Simulation summary

Q: What does PET-OMat-S (machine-learned potential) give for Ir7Pt [Fmm2]?
A: The G_Hill is 97.95 GPa, the Young's modulus (Voigt–Reuss–Hill average) is 266.7 GPa, the VRH Poisson's ratio is 0.361, the polycrystalline longitudinal sound velocity is 4.558 km s⁻¹, the transverse acoustic velocity v_T in polycrystalline form is 2.123 km s⁻¹ and the Debye temperature derived from elastic moduli is 290.4 K.

Q: What does MACE-MPA-0 (machine-learned potential) give for ZrNi5Ag2 [I4/mmm]?
A: The G_Hill is 59.93 GPa, the Young's modulus (Voigt–Reuss–Hill average) is 158.5 GPa, the elastic stiffness constant C11 is 200.8 GPa, the elastic stiffness constant C12 is 128.8 GPa, the elastic stiffness constant C13 is 118.9 GPa and the elastic stiffness constant C33 is 200.9 GPa.